| Formula | Symmetry | Functional | Calculated E<sub>g</sub> (direct) [eV] |
|---|---|---|---|
| TlPb2NpBr8 | P2/m | DFT-HSE06 | 3.16 |